Nb11 Ta1 [Cmmm], at 6 GPa by hybrid DFT (HSE06) -> calculated band gap 0.00 eV
Al1 Mo5 [Cmmm] by SevenNet-l3i5 (machine-learned potential) -> formation energy -0.07 eV/atom